Formula; Symmetry; Case; Method; First-shell Ag bond distance (max.) [angstrom]; Volume change [%]
Ag3Bi2In3; Pm; at 3 GPa; r²SCAN; 3.371; -5.728